First-principles data

TaSmCa2O6 (P2_1) was studied in HSE (remark: 4f levels left out), where its calculated minimum direct energy gap equals 6.12 eV.

full-Heusler SnHfRu2 was studied in HSE, where its calculated minimum direct energy gap equals 0.41 eV.